1. monoclinic HfSc5Ru8In2 in P2/m: r²SCAN θ_D^el 373.3 K
2. orthorhombic VSe in Cmcm, +3% [010] uniaxial strain, lateral dimensions fixed: LDA+U largest local spin magnetic moment μ_spin 2.575 Bohr magnetons
3. tetragonal AgAlO2 in I-42d: r²SCAN cell parameter a 4.980 Å, c lattice constant 8.163 Å, calculated density 5.473 g/cm^3, nearest-neighbor distance averaged over all atoms 1.920 Å
4. CuAgHgSiS4 in I-4: DFT-LDA calculated direct band gap 0.457 eV
5. orthorhombic Ir7Ni5 in Pmm2: PBEsol+DMFT maximum PM-phase persistent d-shell moment 0.214 Bohr magnetons, maximum instantaneous local moment of a d shell 1.063 Bohr magnetons, m*/m_band 1.323
6. hexagonal SrPdCu4 in P-6m2, -1.5% (0001) biaxial strain: r²SCAN perpendicular strain ε_⊥ along the (0001) normal 1.177 %
7. trigonal La6O6SeS2 in P-31m: MACE-MPA-0 (machine-learned potential) Hill-averaged shear modulus G_H 45.08 GPa, E_VRH 116.7 GPa, elastic stiffness constant C11 142.1 GPa, elastic stiffness constant C12 66.42 GPa, elastic stiffness constant C13 67.56 GPa, elastic stiffness constant C33 167.4 GPa
8. monoclinic ScIrTiSi2 in C2/m: MS-B86bl average DOS within approximately ±0.2 eV of the Fermi level 0.435 states/eV per atom
9. WPd3Rh5 in Imm2: optB88-vdW (remark: doubtful: it includes the strain energy of another functional's geometry) E_f -0.1 eV atom⁻¹
10. rhombohedral MgY2HfO6 in R-3: DFT-LDA (remark: doubtful: it includes the strain energy of another functional's geometry) E_f -3.7 eV atom⁻¹
11. Al2SSe2 in Cc, -1% uniaxial strain along [001]: MACE-MPA-0 (machine-learned potential) atomic volume 25 Å3/atom
12. Be2Cl3I in Cm: GLLB-SC CBM effective mass 0.63 mₑ
13. rhombohedral SrMgPt4Sn2 in R-3m: r²SCAN atomic volume 20 Å3/atom
14. ordered In0.75Ga0.25Te, 2D form, uniaxial strain ε_xx = +0.75%, x ∥ shortest lattice vector: r²SCAN lateral strain ε_lat (in-plane) -0.192 %
15. NiAg4 in Immm, on the lattice of AuAg4: r²SCAN nearest-neighbor distance averaged over all atoms 2.782 Å, ⟨d_NN⟩ (Ni site, 12-fold coordination) 2.862 Å
16. Ga2SiO5 in Pnma: r²SCAN CBM effective mass 0.36 mₑ